With r²SCAN+rVV10, we obtain for the etch reaction YF3(s) + 3 C2H6(g) → Y(C2H5)3(g) + 3 HF(g) of bulk YF3 (Pnma) an overall reaction energy per atom removed of 12.97 eV.
With PBE0-D3(BJ), we obtain for the gas-phase reaction BiH2(OH) → BiH + H2O (remark: not checked against measurements; spin-orbit coupling is treated only roughly) a reaction enthalpy at 298 K of -7.1 kJ/mol and a reaction entropy at 298 K and 1 bar of 118 J/(mol K).
With r²SCAN+rVV10, we obtain for SiMe3Cl adsorbed on amorphous SiO2 with 4.1 OH per nm² (adsorbed as the whole molecule, 0.69 per square nanometre) (remark: one small patch, and a learned potential made the glass; the surface is metastable, as it has a lower form) a shortest hydrogen bond (O-H···Cl, from the surface's H to the acceptor) of 2.22 Å, a largest change in Si-Cl bond length on adsorption of 0.069 Å and a largest change in Si-C bond length on adsorption of -0.011 Å.
Calculations on the aqueous cleavage of the Ge-N bond of Ge(OH)3-NHGeH3 (a cluster model of germanium oxynitride) by F⁻ (3 additional explicit H₂O, etchant at 1 mol L⁻¹, associative reaction path) with r²SCAN-D4/SMD//B3LYP-D4 (remark: this method missed its lab check) yield a Gibbs energy of the reactant complex relative to the separated reactants (25 °C) of 10.8 kJ/mol, a Gibbs energy of the first transition state relative to the separated reactants (Ge-F forms, 25 °C) of 24.4 kJ/mol, a Gibbs energy of the first intermediate relative to the separated reactants (adduct, 25 °C) of 8.3 kJ/mol, a Gibbs energy of the second transition state relative to the separated reactants (H transfer, 25 °C) of 27.9 kJ/mol, a Gibbs energy of the second intermediate relative to the separated reactants (adduct, 25 °C) of 27.6 kJ/mol and a Gibbs energy of the third intermediate relative to the separated reactants (adduct, 25 °C) of 18.7 kJ/mol.
With ωB97M-V/SMD//B3LYP-D4, we obtain for the first intermediate (IM1) of the aqueous SiH2F-GeH3 + HF reaction (Si–Ge cleavage, SiGe cluster model) (3 further explicit waters, etchant at 1 mol/L, associative path; at this point: adduct) a Si-Ge Wiberg bond order (bond to the leaving group) of 0.94, an intrinsic atomic orbital charge on the central Si of 1.00 e and an intrinsic atomic orbital charge on the leaving Ge of 0.15 e.
With PBEsol ΔSCF on r²SCAN+rVV10 geometries, we obtain for a surface Ge atom (bonded to 3 Ge, and to Hf of the adsorbate; 0.2 Å below the adsorbate-free surface's top heavy atom; one of 2 alike) beside the adsorbed product of the step Hf(NEtMe)4 → Hf(NEtMe)3* + NEtMe* on bare Ge(100), with buckled dimers (p(2×2)) (coverage 0.78 per nm²) (remark: its lab check passed, but had no case like this; a 3p hole stands in for the 3d one; the product may have lower forms) a core-level Ge 3d5/2 binding energy (from the vacuum level of the adsorbate-free surface, calibrated to one measured line) of 33.43 eV and a core-level Ge 3d5/2 binding-energy shift (relative to the substrate's own line) of -0.39 eV.
With optB88-vdW//r²SCAN+rVV10, we obtain for tetrakis(dimethylamido)hafnium adsorbed on a full inhibitor layer of butanethiol (bound by BuSH + OH* → C4H9S* + H2O; 2.7 per nm²), less one molecule per cell, on amorphous TiO2 with 4.1 OH per 100 Å² of surface (supercell area of 1.46 nm²) (remark: not checked against measurements; one patch of a glass that a learned potential made) a molecular adsorption energy (negative if bound) of -2.02 eV.
Calculations on a Zn atom (bonded to 4 O; 3.34 Å from the defect) at an O vacancy holding one H (charge -1; as H on metal; the missing O was bonded to 4 Zn; nearest metals Zn at 1.4 Å, Zn at 1.6 Å, Zn at 1.8 Å, Zn at 2.2 Å and Zn at 3.6 Å) in amorphous Ga-Zn oxide (Ga:Zn = 1:5) with LAK on r²SCAN geometries (remark: such values missed their lab check; a learned potential made the glass; metals trap two of the electrons, and in HSE06 such forms are almost never as stable as charge +1) yield a quadrupole coupling C_Q of ⁶⁷Zn of 17.6 MHz.
With ωB97X-D3(BJ), we obtain for gaseous SeCl(SH) (name: chloro(sulfanyl)selenium) a Hirshfeld charge on the Se atom of 0.10 e, a Hirshfeld charge on the Cl atom of -0.12 e and a Hirshfeld charge on the sulfanyl ligand of 0.02 e.
With r2SCAN meta-GGA, we obtain for a Zn atom (bonded to 4 O; 2.62 Å from the defect) at an O vacancy (charge +2; the missing O was bonded to 1 In, 1 Ga and 2 Zn; nearest metals In at 2.2 Å, Zn at 2.6 Å, Zn at 2.8 Å, Ga at 2.9 Å and Zn at 3.0 Å) in amorphous In-Ga-Zn oxide (In:Ga:Zn = 5:1:6) (remark: such values missed their lab check; a learned potential made the glass; the structure isn't a minimum in HSE06) a quadrupole coupling C_Q of ⁶⁷Zn of 39.9 MHz and a field-gradient asymmetry η of 0.68.
With DFT (PBEsol), we obtain for polar orthorhombic (Pca21) ZrO2 with Y on 6.25% of the cation sites and compensating vacancies on 1.56% of the O sites, with the dopants filling adjacent cation planes in turn, normal to the polar phase's b axis (stress-free, Zr30Y2O63 cell) a mean static permittivity (at fixed strain) of 27.1, a mean optical permittivity of 5.42, a static permittivity along the long axis a (at fixed strain) of 22.6, a static permittivity along b (at fixed strain) of 28.5 and a static permittivity along the polar axis c (at fixed strain) of 30.2.
Calculations on the Si-vacancy pair (Si_Al–V_O) in α-Al2O3 (#167) (lowest formation energy configuration for each q) with r2SCAN meta-GGA (remark: not checked against measurements) yield a transition level above valence band (+1/-1) of 5.51 eV, a pressure coefficient of the transition level's height above the valence band (+1/-1) of 31 meV/GPa and a pressure coefficient of the transition level's depth below the conduction band (+1/-1) of 18 meV/GPa.
With r2SCAN meta-GGA, we obtain for interstitial O in a stack of monoclinic HfO2(010) between W(110) electrodes with 5.6 more O per nm² (1.5 Å from the terminating plane of the electrode at interface 1, density per area 9.4×10¹³ cm⁻²) (remark: one site in one model; only its sign was checked against measurements) a shift of the electron barrier (positive if the effective work function rises) of 0.03 eV.
With ωB97M(2)//PBE0-D3(BJ), we obtain for the gas-phase reaction Si(nPr)Cl3 + H2O → SiCl3(OH) + C3H8 a reaction enthalpy at 298 K of -86.0 kJ/mol.
Calculations on K4Au7Ge2 (R-3m) (r2SCAN structure) with PBEsol + Boltzmann transport with a constant relaxation time (remark: the same calculation in r2SCAN missed its lab check on Hall coefficients for a constant mean free path) yield an ordinary weak-field Hall coefficient at 295 K (negative if electron-like) (field along a) of -2.77 ×10⁻¹⁰ m³/C, an ordinary weak-field Hall coefficient at 295 K (negative if electron-like) (field along c) of -21.0 ×10⁻¹⁰ m³/C and an ordinary weak-field Hall coefficient at 295 K (negative if electron-like) (averaged over directions) of -8.83 ×10⁻¹⁰ m³/C.
Calculations on Au1 Cd1 La1 (#189) (at the r2SCAN equilibrium geometry) with DFT (PBEsol) yield a mean Fermi velocity of 4.00 ×10⁵ m/s.